{"compound": "strontium zinc tantalate (10-11)", "space_group": "P-3m1, #164", "system": "outermost layer a half layer of ZnO2, subsurface SrO", "method": "r²SCAN", "occupied surface-state energy relative to the VBM [eV]": 0.32, "unoccupied surface-state position below the conduction band edge [eV]": 0.39, "mean tensile surface stress (τ_11 + τ_22)/2 [N/m]": 0.2}
{"compound": "Ba2Zn3As2O2", "space_group": "I4/mmm", "system": "(103) surface, ending in half a plane of ZnO over BaZn", "method": "r²SCAN", "occupied surface-state energy relative to the VBM [eV]": 0.16, "mean tensile surface stress (τ_11 + τ_22)/2 [N/m]": 1.1}
{"compound": "SrAs2O6 (10-11)", "space_group": "P-31m, #162", "system": "outermost layer 2 O, subsurface As", "method": "r²SCAN", "occupied surface-state energy relative to the VBM [eV]": 0.75, "mean tensile surface stress (τ_11 + τ_22)/2 [N/m]": 1.1}
{"compound": "Y3CuGeS7 (10-10)", "space_group": "P63, #173", "system": "outermost layer a half layer of Cu, subsurface 2 S", "method": "r²SCAN", "occupied surface-state energy relative to the VBM [eV]": 0.35, "mean tensile surface stress (τ_11 + τ_22)/2 [N/m]": 0.0}
{"compound": "potassium chlorate (100)", "space_group": "Pnma, #62", "system": "outermost layer 2 O, subsurface K", "method": "r²SCAN", "occupied surface-state energy relative to the VBM [eV]": 0.17, "mean tensile surface stress (τ_11 + τ_22)/2 [N/m]": 0.3}
{"compound": "strontium orthogermanate (001)", "space_group": "Fddd, #70", "system": "outermost layer 2 O, subsurface Sr2Ge", "method": "r²SCAN", "occupied surface-state energy relative to the VBM [eV]": 0.35, "mean tensile surface stress (τ_11 + τ_22)/2 [N/m]": 0.5}
{"compound": "Sr2Zr7O16 (0001)", "space_group": "R-3, #148", "system": "outermost layer 3 O, subsurface 3 Zr", "method": "r²SCAN", "occupied surface-state energy relative to the VBM [eV]": 0.61, "mean tensile surface stress (τ_11 + τ_22)/2 [N/m]": 3.6}
{"compound": "Sr4Mn3O10 (100)", "space_group": "Cmce, #64", "system": "outermost layer a half layer of O, subsurface 2 O and Sr4Mn3O4", "method": "r²SCAN+U", "occupied surface-state energy relative to the VBM [eV]": 0.91, "unoccupied surface-state position below the conduction band edge [eV]": 0.37, "mean tensile surface stress (τ_11 + τ_22)/2 [N/m]": 0.2}